First-principles data

With r²SCAN, we obtain for Mg3Cu2 (space group P42/mnm) a net magnetic moment μ of 0.0 μ_B/atom. With r²SCAN, we obtain for wurtz-stannite GaCd₂AgS₄ a net magnetic moment μ of 0.0 μ_B/atom.